Computed values

Crystal; System; Method; Remark; Result
α-cristobalite SiO2(101) surface with 4.9 single silanol groups per nm²; "band of the B-O stretch of OH bonded to B (mixed with the B-O stretch of O bonded to B and Si; one mode per cell) at the reacting site after the step B-O-H* + Hf(NMe2)4 → B-O-Hf(NMe2)3* + HNMe2 (earlier: BCl3 binds at O-H and loses Cl as HCl, then H2O replaces the grafted group's Cl with OH, releasing HCl (twice)), 1.6 nm² cell"; r²SCAN+rVV10; "such values missed their lab check in r2SCAN+rVV10; the product may have lower forms"; "harmonic vibrational frequency 1313 cm⁻¹; ω_harm (D in place of H) 1308 cm⁻¹"
β-Si3N4(0001) with 6.0 NH2 and 6.0 NH per nm²; "band of the rock of NH2 bonded to Si (mixed with the antisymmetric Si-N stretch of NH bonded to two Si; 3 modes per cell) at the reacting site before the step N-H* + Hf(OMe)4 → N-Hf(OMe)3* + MeOH, 1.5 nm² cell"; r²SCAN+rVV10; "such values missed their lab check in r2SCAN+rVV10; less sure, as it couples to atoms that were held"; "mean harmonic wavenumber weighted by IR intensity 890 cm⁻¹; ω_harm (D in place of H) 717 cm⁻¹"